DFT results

PBE+SOC gives the (010) face of IIn in No. 63 (slab thickness = 12.5 Å) an electron affinity of 3.10 eV. r2SCAN+D3(BJ) gives the (11-20) surface of GaAl3Sb4 in R3m (6.5 Å film) an electron affinity of 4.90 eV. DFT-r2SCAN predicts that a nanosheet of STeW (remark: doubtful) has an electron affinity of 4.57 eV. HSE06@PBE predicts that the (11$\bar{2}$0) face of MgSe$_2$Zn in No. 160 (slab thickness = 6.1 Å) has an electron affinity of 3.11 eV. WC predicts that a nanosheet of MoSTe in No. 160 (1L nanosheet) (remark: doubtful) has an electron affinity of 3.41 eV. DFT-r2SCAN predicts that the (010) face of Cd$_2$MgSeTe$_2$ in No. 8 (slab thickness = 9.0 Å) has an electron affinity of 3.67 eV. DFT-HSE06 gives the (001) surface of rutile TiO2 in P42/mnm (8.9 Å film) an electron affinity of 3.37 eV. When TiO2 (rutile, P42/mnm) is measured, the electron affinity is 4 eV (single crystal, vacuum-reduced n-type, derived using Au work function 4.9 eV, Au Schottky barrier height). DFT-PBE gives a nanosheet of GeSe an electron affinity of 3.38 eV. DFT-PBEsol predicts that the (0001) face of lonsdaleite (C) in No. 194 (18.7 Å slab, dangling bonds saturated with H) has an electron affinity of 0.78 eV. DFT-PBE gives the (11-20) surface of Al5P4As in R3m (7.9 Å film) an electron affinity of 4.32 eV. DFT-PBEsol gives the (11-20) surface of CuPt-ordered InGaP2 in R3m (4.0 Å film) an electron affinity of 3.74 eV. DFT-PBEsol gives a nanosheet of O$_6$Pb$_2$SSe (remark: doubtful) an electron affinity of 2.28 eV.